crystal, symmetry, system, method, surface energy σ [J/m^2]
Hf2ZnIn(110) slab, P4/mmm, 8.5 Å film, DFT (PBEsol), 1.62